DFT results

Compound	Symmetry	Functional	Remark	Mixing enthalpy with respect to Immm CuAg$_4$ and Immm ZnAg$_4$ [meV per atom]
Ag$_{12}$CuZn$_2$	Immm, No. 71	r²SCAN+rVV10	doubtful: it includes the strain energy of another functional's geometry	-2.621